DFT results

transition-state theory on r2SCAN+rVV10 run on pristine Cu(111), reaction [C4H9O3P]H* + Hf(OtBu)4 → [C4H9O3P]Hf(OtBu)3* + tBuOH (Hf(OtBu)4 = tetrakis(tert-butoxo)hafnium) at a full inhibitor layer of butylphosphonic acid (bound by BuPO3H2 → PC4H10O3* + ½ H2; 5.4 per nm²), less one molecule per cell,, 1.48 nm² cell, gas at 10 Pa (remark: not checked against measurements; a chelated product may be lower; a product has no bond to the surface, and might desorb; the reference layer relaxed to a lower form; the separated products may be too high; with estimated vibrations) finished: log10 of the prefactor of desorption of the gaseous product in s⁻¹ at 250 °C = 17.2, log10(k_des/s⁻¹) of the gaseous product at 250 °C = 11.4
transition-state theory on r2SCAN+rVV10 run on a-SiO2 slab with 4.1 surface OH per nm², reaction O-H* + Ru(acac)3 → O-Ru(acac)2* + Hacac (Ru(acac)3 = tris(acetylacetonato)ruthenium) at a full inhibitor layer of bis(dimethylamino)dimethylsilane (bound by SiMe2(NMe2)2 + H* → SiC4H12N* + C2H7N; 2.1 per nm²), less one molecule per cell,, 1.45 nm² cell, gas at 10 Pa (remark: not checked against measurements; one patch of a glass that a learned potential made; the reference layer relaxed to a lower form; the slab has a lower form; with estimated vibrations) finished: log10 of the prefactor of desorption of the gaseous product in s⁻¹ at 250 °C = 19.1
transition-state theory on r2SCAN+rVV10 run on a-Ta2O5 slab with 4.7 surface OH per nm², reaction O-H* + MoCp2H2 → O-MoH(C5H5)2* + H2 (MoCp2H2 = bis(cyclopentadienyl)dihydridomolybdenum), 1.27 nm² cell, gas at 10 Pa (remark: not checked against measurements; a structure isn't fully relaxed; one patch of a glass that a learned potential made; the slab has a lower form) finished: log10 of the prefactor of desorption of the gaseous product in s⁻¹ at 250 °C = 12.7, log10(k_des/s⁻¹) of the gaseous product at 250 °C = 12.9
transition-state theory on r2SCAN+rVV10 run on hydroxylated m-ZrO2(-111) surface (4.5 bridging OH/nm²), reaction [C4H10O3P]H* + Hf(NMe2)4 → [C4H10O3P]Hf(NMe2)3* + HNMe2 (Hf(NMe2)4 = tetrakis(dimethylamido)hafnium) at a full inhibitor layer of butylphosphonic acid (bound by BuPO3H2 + OH* → PC4H10O3* + H2O; 4.5 per nm²), less one molecule per cell,, 1.33 nm² cell, gas at 10 Pa (remark: not checked against measurements; a chelated product may be lower; the reference layer relaxed to a lower form; with estimated vibrations) finished: log10 of the prefactor of desorption of the gaseous product in s⁻¹ at 250 °C = 15.5, log10(k_des/s⁻¹) of the gaseous product at 250 °C = 7.2
transition-state theory on r2SCAN+rVV10 run on a-Si3N4 slab terminated by NH2 (4.3 nm⁻²) and NH (4.3 nm⁻²), reaction NH2* + OctPO3H2 → C8H18O3P* + NH3 (OctPO3H2 = octylphosphonic acid), 2.33 nm² cell, gas at 10 Pa (remark: not checked against measurements; its edge-sharing tetrahedra may be unusually reactive; one patch of a glass that a learned potential made; other bonds change too; the slab has a lower form) finished: log10 of the prefactor of desorption of the gaseous product in s⁻¹ at 250 °C = 17.0, log10(k_des/s⁻¹) of the gaseous product at 250 °C = 9.7
transition-state theory on r2SCAN+rVV10 run on Al2O3 (amorphous, 7.2 surface F per nm²), reaction F* + HfCl4 → Cl* + HfFCl3, 1.11 nm² cell, gas at 10 Pa (remark: not checked against measurements; one patch of a glass that a learned potential made; other bonds change too; the slab has a lower form) finished: log10 of the prefactor of desorption of the gaseous product in s⁻¹ at 250 °C = 17.7, log10(k_des/s⁻¹) of the gaseous product at 250 °C = 3.0